Simulation summary

Crystal & Space group & Case & Method & Remark & Surface energy [J/m2] \\
\hline
B$_2$Ca$_3$Pd$_7$ & No. 166 & (01$\bar{1}$5) face & r2SCAN meta-GGA & perhaps lowered by a distortion & 1.3 \\
T′-lanthanum copper oxide & No. 139 & (1 0 1) face & r2SCAN meta-GGA & may be polar & 1.0 \\